First-principles data

We ran PET-OMat-S (machine-learned potential) on the BiUTe(100) surface in P4/nmm (10.9 Å film) and found that its surface energy per unit area is 0.58 J m-2. When the AgCa2(10-10) surface in P-62m (7.1 Å film) is calculated with GAM (remark: doubtful: it includes the strain energy of another functional's geometry), the surface energy per unit area is 0.66 J m-2. We ran DFT-HSE06 on the AlIn2PSb2(100) surface in I-4m2 (6.6 Å film) and found that its surface energy per unit area is 0.58 J m-2. We ran HSE12s+SOC on the (100) surface of Zr2PdH2 in I4/mmm (6.3 Å film) (remark: doubtful: it includes the strain energy of another functional's geometry) and found that its surface energy per unit area is 1.76 J m-2. When the (010) surface of RbKS in Pnma (9.9 Å film) is calculated with DFT-PBEsol, the surface energy per unit area is 0.29 J m-2. We ran DFT-PBEsol on the GaZnAsS(11-20) surface in R3m (17.6 Å film) and found that its surface energy per unit area is 0.56 J m-2. When the (111) surface of Rb2ReI6 in Fm-3m (6.5 Å film) is calculated with DFT-PBEsol (remark: not the ground state), the surface energy per unit area is 0.06 J m-2. We ran PET-OMAD-S (machine-learned potential) on the (100) surface of La2AgGa2 in P4/mbm (14.2 Å film) and found that its surface energy per unit area is 0.97 J m-2. When the Pd2Ca2Ge(100) surface in C2/c (9.4 Å film) is calculated with DFT-r2SCAN, the surface energy per unit area is 0.93 J m-2. When the Pd2La2Te(100) surface in P4/mbm (11.7 Å film) is calculated with DFT-PBEsol, the surface energy per unit area is 1.11 J m-2. We ran DFT-r2SCAN on the WTiB2(110) surface in Amm2 (4.4 Å film) (remark: doubtful: it includes the strain energy of another functional's geometry) and found that its surface energy per unit area is 3.30 J m-2. We ran HISS on the scheelite-type lutetium orthovanadate(101) surface in I41/a (13.5 Å film) (remark: doubtful: it includes the strain energy of another functional's geometry) and found that its surface energy per unit area is 1.04 J m-2. When the (100) surface of Cs2CuAuI6 in I4/mmm (12.1 Å film) is calculated with PET-OMat-S+D3(BJ) (machine-learned potential), the surface energy per unit area is 0.18 J m-2. We ran PET-OMat-S (machine-learned potential) on the V2MgSe4(010) surface in C2/m (6.8 Å film) and found that its surface energy per unit area is 0.49 J m-2. When the (001) surface of Ta6WC7 in C2/m (13.9 Å film) is calculated with DFT-PBEsol, the surface energy per unit area is 2.61 J m-2. When the PtV2(001) surface in Fmmm (17.6 Å film) is calculated with DFT-r2SCAN, the surface energy per unit area is 3.47 J m-2. When the BiSrLi(100) surface in P4/nmm (4.8 Å film) is calculated with PBEsol+D3(BJ) (remark: doubtful: it includes the strain energy of another functional's geometry), the surface energy per unit area is 0.94 J m-2. We ran r²SCAN+D3(BJ)-ATM on the CuSr2(010) surface in C2/m (4.3 Å film) and found that its surface energy per unit area is 0.60 J m-2. We ran DFT-PBEsol on the Ni4Pd(110) surface in I4/m (4.0 Å film) and found that its surface energy per unit area is 2.71 J m-2. When the (010) surface of Ba2SnBi2 in Immm (11.1 Å film) is calculated with DFT-r2SCAN, the surface energy per unit area is 0.39 J m-2. When the InPd7(100) surface in I4/mmm (3.9 Å film) is calculated with MACE-MPA-0 (machine-learned potential), the surface energy per unit area is 1.36 J m-2. We ran DFT (LDA) on the ZnRhHfSc(110) surface in P4mm (4.6 Å film) and found that its surface energy per unit area is 1.95 J m-2. We ran DFT-r2SCAN on the Li2RbF3(100) surface in Immm (5.8 Å film) and found that its surface energy per unit area is 0.48 J m-2. When the Co2SrGeN(100) surface in Cmcm (5.8 Å film) is calculated with DFT-r2SCAN, the surface energy per unit area is 1.56 J m-2. We ran SOGGA on the (101) surface of CaCu4Zn2 in I4/mmm (11.7 Å film) (remark: doubtful: it includes the strain energy of another functional's geometry) and found that its surface energy per unit area is 1.49 J m-2. When the Au2Zr(110) surface in I4/mmm (5.0 Å film) is calculated with DFT-PBEsol, the surface energy per unit area is 1.29 J m-2. When the (110) surface of Sr2AuSb in Fm-3m (11.0 Å film) is calculated with DFT-PBEsol, the surface energy per unit area is 0.57 J m-2. We ran r²SCAN+D3(BJ)-ATM on the (100) surface of Zr6PtPd in I4/mmm (9.3 Å film) (remark: doubtful: it includes the strain energy of another functional's geometry) and found that its surface energy per unit area is 1.86 J m-2. When the SnZn2As3(010) surface in Cc (12.2 Å film) is calculated with DFT-HSE06 (remark: doubtful: it includes the strain energy of another functional's geometry), the surface energy per unit area is 0.65 J m-2. We ran DFT-PBEsol on the Cr2MoNbC2(110) surface in P4mm (4.3 Å film) and found that its surface energy per unit area is 2.24 J m-2. We ran DFT-HSE06 on the magnesium germanide(10-10) surface in P-62m (18.5 Å film) (remark: doubtful: it includes the strain energy of another functional's geometry) and found that its surface energy per unit area is 0.88 J m-2. We ran MACE-MPA-0 (machine-learned potential) on the (001) surface of CrB-type YSi in Cmcm (22.8 Å film) and found that its surface energy per unit area is 1.31 J m-2.